Simulation summary

Formula  Symmetry  Case  Method  Result
orthorhombic NbSi₂Ti(010) slab  Immm  8.9 Å slab  vdW-DF2  DOS near E_F (about ±0.2 eV) 0.639 states/eV per atom
L12 LaTl3  Pm-3m  -  PW91  DOS near E_F (about ±0.2 eV) 0.466 states/eV per atom
monoclinic AgAuNi₂(010) slab  C2/m  4.2 Å slab  LDA  DOS near E_F (about ±0.2 eV) 1.348 states/eV per atom; spin polarization near the Fermi level -69.59 %; largest local spin magnetic moment μ_spin 0.745 μ_B
Pd2GeSi  Pmn21  (100) surface, 7.0 Å film  PBEsol  DOS near E_F (about ±0.2 eV) 0.355 states/eV per atom
orthorhombic NbPSe  Immm  -  LDA  DOS near E_F (about ±0.2 eV) 0.478 states/eV per atom
cubic NiS(001) slab  Fm-3m  14.0 Å slab  PBE  DOS near E_F (about ±0.2 eV) 0.799 states/eV per atom
ordered PtGe₀.₅Si₀.₅  -  film, in (100) orientation,, ~8 Å thick ({110} of the parent tetragonal lattice), outermost Ge replaced by Pd  PBE  DOS near E_F (about ±0.2 eV) 0.616 states/eV per atom
tetragonal Al₂PtRh(110) slab  P4/mmm  6.6 Å slab  LDA  DOS near E_F (about ±0.2 eV) 0.309 states/eV per atom